First-principles data

| formula | space group | case | theory | remark | result |
|---|---|---|---|---|---|
| wurtzite-derived Mg2SbN3 | - | Sb-site Si (Si_Sb) | r²SCAN with HSE06 band edges | - | emission linewidth at room temperature for electron capture by the 0 charge state 0.49 eV |
| L12 lanthanum tristannide | Pm-3m | neutral vacancy on the La sublattice (V_La), lanthanum-rich environment | r²SCAN | - | formation energy before relaxation 3.33 eV |
| ferroelectric orthorhombic hafnium oxide | - | defect pair of a H interstitial and Hf-site Sr (H_i–Sr_Hf) | PBE0 | the host may rearrange around Sr_Hf–H_i(+2); the host may rearrange around Sr_Hf–H_i(+1) | charge-state transition level (+2/+1) referenced to the VBM 0.95 eV |
| (001) SrAu2Ga2 surface | P4/nmm | Sr-terminated, with Au beneath | r²SCAN | - | workfunction 2.1 eV |